Calculated properties

With r²SCAN+rVV10, we obtain for (N2H5)2(C6O4Cl2) (P21/c, no. 14) a computed least direct gap of 1.66 eV.
With DFT-HSE06, we obtain for FrPbBiCl6 (P312) a computed least direct gap of 4.49 eV, a computed band gap with spin-orbit coupling of 3.58 eV and a computed least direct gap with spin-orbit coupling of 3.60 eV.